Computed values

compound, space group, case, functional, remark, result
LiHAlPO5, P-1, -, HSE, -, calculated widest gap near the Fermi level 7.939 eV; calculated gap between filled and empty levels 7.939 eV
Ta3V2C5, C2/m, -, GGA-PBEsol, -, lowest optical phonon at the zone centre (negative if imaginary) 123.4 cm⁻¹
GaAl2P3, P3m1, "neutral P vacancy (next to 4 Al), 24-atom cell", HSE06+D3(BJ), -, calculated gap between filled and empty levels 0.000 eV
Y2Nb2C3(001) surface, C2/m, 10.9 Å film, WC, -, density of states within about 0.2 eV of the Fermi level 0.497 states/eV per atom
BaWO4, P21/m, "point defect Se_O (site 2 of 3), 1 in 16", WC, doubtful: it includes the strain energy of another functional's geometry, substitution energy 3.21 eV
Hf3S2SeTe3, Cm, "neutral point defect Te_S (site 2 of 2), 27-atom cell, from the pure elements", rVV10, -, formation energy 1.39 eV
MgZn2S2Se(010) surface, Imm2, 11.8 Å film, HSE, -, calculated smallest direct gap 3.257 eV
VAlO3(100) surface, P21/m, 19.6 Å film, r²SCAN, not the ground state, electron affinity 4.13 eV
Ti3FeN, Cmcm, -, optPBE-vdW, doubtful: it includes the strain energy of another functional's geometry, formation energy -0.96 eV/atom
PtCoCu2, I-4m2, -, EAM (force field), -, volume 11.9 Å³/atom
Ba2AgIn2, C2/m, "(010) surface, 10.4 Å film", r²SCAN, -, density of states within about 0.2 eV of the Fermi level 0.681 states/eV per atom
AuAg4In7, Amm2, "neutral point defect Au_In (10-fold site), 24-atom cell", v2-sregTM, -, density of states within about 0.4 eV of the Fermi level 0.374 states/eV per atom
NbCo2Cu, Fm-3m, "(110) surface, 4.1 Å film", r²SCAN, -, mean distance to the nearest neighbour 2.358 Å; distance between the film's outermost nuclei 2.305 Å; shortest distance between two atoms 2.323 Å
Hf3Zr3GaBi2, P-62m, -, PET-MAD-S 1.6 (machine-learned potential), -, lowest optical phonon at the zone centre (negative if imaginary) 73.07 cm⁻¹
MnFe3Ni8, F222, -, r²SCAN, -, lattice constant a 4.978 Å; lattice constant b 7.162 Å; lattice constant c 14.99 Å
ordered Mg0.2Cd0.4Zn0.4Se(11-20) surface, R3m, 6.2 Å film, HSE, -, ionization potential 6.28 eV